oxygen vacancy with 2 incorporated hydrogen atoms near the interface of amorphous ZrO$_{2}$ on amorphous SiO$_{2}$, in the amorphous ZrO$_{2}$, 0.3 Å away from interface 1 / DFT (r2SCAN) (remark: one site in one model; a metastable level in HSE06; the glass itself may hold the carrier; the same calculation in HSE06 missed its lab check) / transition level above valence band of amorphous ZrO2 (+2/+1): 3.60 eV / transition level above valence band of amorphous ZrO2 (0/-1): 3.82 eV / transition level above valence band of amorphous ZrO2 (-1/-2): 3.65 eV